CaCo$_{3}$SnGe (P-6m2, no. 187) was studied in PBEsol+SOC, where its calculated band gap equals 0.0 eV.
CdZn$_{4}$SSe$_{4}$ (I-4m2, no. 119) was studied in GW (G0W0 from HSE06), where its calculated band gap equals 2.6 eV.